DFT results

formula, space group, system, theory, remark, reflectance at 589 nm [%], n(589 nm), k at 589 nm, n(193 nm), k at 193 nm
trigonal Hf2Pd3Si4, "P-3m1, No. 164", lattice fixed to that of Hf2Ni3Si4, PBEsol, -, 45.22, 3.424, 2.330, 1.633, 1.997
orthorhombic LuMn2B6, "Immm, No. 71", -, TM, doubtful, 53.39, 2.632, 3.066, 2.011, 2.036